1. InGaZnO4 (amorphous), Ga atom (bonded to 4 O; 2.59 Å from the defect) at interstitial H (charge -1; as H on metal; nearest metals In at 1.9 Å, In at 2.2 Å, Ga at 2.6 Å, Ga at 2.6 Å and Zn at 2.8 Å): LAK on r2SCAN geometries (remark: such values missed their lab check; a learned potential made the glass; usually not the lowest form at this charge) quadrupole coupling C_Q of ⁷¹Ga -10.0 MHz